Simulation summary

Crystal & Case & Functional & Remark & Shift in the top-electrode electron injection barrier, referenced to the stoichiometric interface [eV] \\
\hline
(0001)-oriented wurtzite Al0.67Sc0.33N between short-circuited titanium-terminated TiN(111) electrodes & 8 cation planes thick, ordered alloy with zigzag chains of the rarer cation, rock-salt TiN strained to fit the film, abrupt single-domain model, with 2/3 N added for each outermost cation at its top interface, polarized away from the top interface & TASK on r2SCAN+rVV10 geometries & not checked against measurements; the electrode is strained by up to 5.6%; an electrode reconstructed & 1.24 \\